Computed values

a-HfO$_2$ slab with 6.7 surface OH per nm², (cyclopentadienyl)trimethoxohafnium adsorbed on a full inhibitor layer of acetylacetone (enol) (bound by Hacac + OH* → C5H7O2* + H2O; 3.3 per nm²), 1.19 nm² cell
functional: rev-vdW-DF2//r2SCAN+rVV10
remark: not checked against measurements; one patch of a glass that a learned potential made
molecular adsorption energy (negative if bound): -0.58 eV

clean tungsten (110) surface, reaction MoO2Br2 → MoO2Br2* (between the inhibitors) at a full inhibitor layer of butanethiol (bound by BuSH → C4H9S* + ½ H2; 6.1 per nm²), less one molecule per cell,, 1.48 nm² cell
functional: optB88-vdW//r2SCAN+rVV10
remark: not checked against measurements; other bonds change too; the inhibitors move aside, over an unknown barrier; the reference layer relaxed to a lower form
reaction energy (from the separated reactants to the adsorbed products): -3.48 eV